the gas-phase dissociative ionization e⁻ + RuHCl2 → RuCl2⁺ + H + 2 e⁻; PBE0-D3(BJ)//ωB97X-D3(BJ) (remark: not checked against measurements); thermodynamic energy threshold E$_{thr}$ at 0 K 11.89 eV